Simulation summary

| formula | space group | theory | remark | result |
|---|---|---|---|---|
| C7H6CuN4 | No. 63 | HSE06 | - | calculated monolayer bandgap Eg 3.92 eV |
| InGaSeS2 | No. 36 | HSE06 | - | calculated monolayer bandgap Eg 2.95 eV |
| Sr2SI2 | No. 166 | HSE06 | - | calculated monolayer bandgap Eg 3.99 eV |
| SnO | Pmn21 | r2SCAN+rVV10 | - | calculated monolayer bandgap Eg 2.91 eV; calculated lowest single-layer direct bandgap 3.20 eV; calculated monolayer band gap with spin-orbit coupling 2.84 eV |
| TiCl3 | P-1 | HSE06 | - | calculated monolayer bandgap Eg 2.70 eV |
| TiVSe4 | No. 10 | r2SCAN+rVV10 | - | calculated monolayer bandgap Eg 0.00 eV |
| C9H4CoN2O4 | No. 14 | HSE06 | - | calculated monolayer bandgap Eg 4.22 eV |
| VF4 | I4/mmm | HSE06 | - | calculated monolayer bandgap Eg 3.97 eV |
| NbSe2 | No. 160 | HSE06 | - | calculated monolayer bandgap Eg 0.50 eV |
| C4H3Cl4O4Rb | No. 2 | HSE06 | - | calculated monolayer bandgap Eg 5.95 eV |
| C12H8N4Nd2O14 | C2/c | HSE06 | 4f levels left out | calculated monolayer bandgap Eg 4.60 eV |
| ScPSe2S2 | No. 2 | HSE06 | - | calculated monolayer bandgap Eg 2.36 eV |
| Bi2Sn5S8 | P-3m1 | HSE06 | - | calculated monolayer bandgap Eg 0.25 eV |
| Hf2Se3S | No. 31 | HSE06 | - | calculated monolayer bandgap Eg 1.36 eV |
| CeAs2O6F2 | No. 164 | r2SCAN+rVV10 | - | calculated monolayer bandgap Eg 2.08 eV |
| Pd5Te8Se2 | No. 8 | HSE06 | - | calculated monolayer bandgap Eg 0.43 eV |
| In2SnBr6 | No. 146 | r2SCAN+rVV10 | - | calculated monolayer bandgap Eg 2.08 eV; calculated lowest single-layer direct bandgap 2.39 eV |
| BiAs2 | No. 12 | r2SCAN+rVV10 | - | calculated monolayer bandgap Eg 0.31 eV; calculated lowest single-layer direct bandgap 0.61 eV; calculated monolayer band gap with spin-orbit coupling 0.20 eV |
| Pb2Ti3O8 | No. 12 | HSE06 | - | calculated monolayer bandgap Eg 3.98 eV |
| Ca4Ru | No. 72 | r2SCAN+rVV10 | - | calculated monolayer bandgap Eg 0.00 eV |
| Cu2CrSe4 | No. 111 | r2SCAN+rVV10 | - | calculated monolayer bandgap Eg 0.27 eV; calculated lowest single-layer direct bandgap 0.66 eV |
| UHI2 | No. 160 | HSE06 | - | calculated monolayer bandgap Eg 1.95 eV |
| PtTi2Se6 | No. 12 | HSE06 | - | calculated monolayer bandgap Eg 0.43 eV |
| HfZr2Se6 | No. 162 | HSE06 | - | calculated monolayer bandgap Eg 1.21 eV |